Simulation summary

PBEsol predicts that Ge$_5$C$_7$ [Cm, #8] (-2.25% isotropic strain within the (010) plane) has a volume of 11.8 Å³/atom.
MACE-MPA-0 (machine-learned potential) predicts that TiGe2TaO6 [P4/mmm] has a volume of 12.7 Å³/atom.
PET-MAD-S 1.6 (machine-learned potential) predicts that sodium tetrachloroindate [R$\bar{3}$m, #166] (under 3 GPa pressure) has a volume of 22.3 Å³/atom.
GFN1-xTB (tight binding) predicts that GeSi$_2$ [P3m1, #156] has a volume of 22.7 Å³/atom.